Simulation summary

Formula, Case, Method, Remark, Result
hydroxyl-covered monoclinic HfO2(-111) with OH densities of 2.3 nm⁻² (terminal) and 2.3 nm⁻² (bridging), "F atom (bonded to Hf of the surface) of intact adsorbed SF4, surface concentration Γ = 0.76 nm⁻²", PBEsol ΔSCF on r²SCAN+rVV10 geometries, "not checked against measurements; partly dissociated, with a bond stretched by over 18%; at best metastable, as a reacted form is lower", F 1s core-electron binding energy shift (ΔCEBE) from F attached to S by a bond of 1.66 Å in gaseous SF4 -3.35 eV
bare Si0.5Ge0.5(100) in the p(2×2) buckled-dimer reconstruction, "F atom (bonded to Ge of the surface) of reacted SF6 (split into F3S (on Ge), F (on Ge) and 2 × F (on Si)), surface concentration Γ = 0.82 nm⁻²", HSE06 ΔSCF on r²SCAN+rVV10 geometries, not checked against measurements; one random arrangement of the alloy; other products may be lower, F 1s XPS chemical shift referenced to the F atom bonded to S in the free SF6 molecule -6.08 eV
bare (0001) β-Si3N4, "F atom (in C2F3; bonded to C; F-C 1.31 Å) of reacted hexafluorobutadiene (split into C2F3 (on N and Si), C2F2 (on N and Si) and F (on Si)), surface concentration Γ = 0.67 nm⁻²", HSE06 ΔSCF on r²SCAN+rVV10 geometries, "not checked against measurements; the surface is metastable, as it has a lower form; other products may be lower; less sure, as electrons probably drifted into a level that the hole pulls down", "F 1s core-electron binding-energy shift relative to molecular C4F6 in the gas phase, F bound to C at 1.35 Å 0.03 eV"
pristine palladium (111) substrate, "F atom (bonded to 3 Pd of the surface; one of 2 alike) of reacted F2 (split into 2 × F (on Pd)), surface concentration Γ = 0.95 nm⁻²", PBEsol ΔSCF on r²SCAN+rVV10 geometries, not checked against measurements; other products may be lower, "F 1s XPS BE shift (ref. F bonded to F in F2 gas, adsorbate-free surface WF added) -9.30 eV"